[r2SCAN on r2SCAN+rVV10 geometries] organosilicate glass (SiCOH) with 25% of the bridging O atoms replaced by CH2 (Si32C16O48H32 supercell), one triplet O2 molecule (remark: not checked against measurements; the glass is a bond-switching model; the search can miss sites where the gas takes an electron or reacts): gas permeation barrier, taken as the maximum insertion energy along the easiest path through the glass with respect to the free gas (median of 5 supercells) = 0.60 eV, migration barrier from the lowest-energy site to the highest saddle point on the most favorable path through the glass, median across 5 simulation cells = 0.69 eV